baddeleyite-type hafnia, Ti-Zr pair (TiHf–ZrHf), charge -2, spin 1, about C1 symmetry / DD-PBE0 on HSE06 geometries / total spin population on the Hf atoms: 0.10 electrons / total spin population on the O atoms: 0.28 electrons / total spin population on the Ti atoms: 1.59 electrons / total spin population on the Zr atoms: 0.02 electrons